* Ga2O3 with an amorphous structure, O atom (bonded to 3 Ga; 2.88 Å from the defect) at interstitial H (charge -1; as H on metal; nearest metals Ga at 1.6 Å, Ga at 1.9 Å, Ga at 2.8 Å, Ga at 2.9 Å and Ga at 2.9 Å): DFT-r2SCAN (remark: such values missed their lab check; a learned potential made the glass; usually not the lowest form at this charge) quadrupole coupling C_Q of ¹⁷O 5.89 MHz, field-gradient asymmetry η 0.53
* wurtzite Ga0.75Sc0.25N with Al on 25% of the cation sites, stress-free, one quasi-random Ga24Sc12Al12N48 cell, uniform polarization reversal through the layered hexagonal structure: r2SCAN+rVV10 (remark: this method missed its lab check; real films switch at far lower fields) intrinsic coercive field from the path's steepest slope (forward) 23.9 MV/cm, intrinsic coercive field from the path's steepest slope (backward) 23.7 MV/cm
* p(2×2) asymmetric-dimer reconstruction of clean Si(100), O atom (in C5H7O; bonded to C, and to Si of the surface) of reacted acetylacetone (enol) (split into C5H7O (on Si) and OH (on Si)), adsorbed at an areal density of 0.85/nm²: r2SCAN on r2SCAN+rVV10 geometries (remark: other products may be lower) Bader charge of O (ground state) -1.39 e
* single gas-phase pair of neutral K and In atoms, ΔE = E_pair − ΣE_atom, lowest electronic state identified: scalar-relativistic ωB97M-V (remark: not checked against measurements) interaction energy (1.2 Å apart) 69.89 eV, interaction energy (1.3 Å apart) 48.68 eV, interaction energy (1.4 Å apart) 34.03 eV, interaction energy (1.5 Å apart) 23.91 eV, interaction energy (1.6 Å apart) 16.91 eV, interaction energy (1.8 Å apart) 8.636 eV